Calculated properties

formula	symmetry	theory	remark	highest optical phonon frequency at Γ [cm⁻¹]
hexagonal Pd<sub>5</sub>Zn	P-62m, no. 189	DFT (PBEsol)	without LO-TO splitting	222
Zr3Se2	I4/mmm	PET-MAD-S 1.6 (machine-learned potential)	without LO-TO splitting	215